Simulation summary

| crystal | symmetry | system | method | calculated bandgap [eV] |
|---|---|---|---|---|
| triclinic Ru₂PdNiSiGe₃ | P1 | P1 ordered phase, 17% dissimilar pairs | HSE12s | 0.0 |
| ScCrW4 | Cm | - | DFT-HSE06 | 0.0 |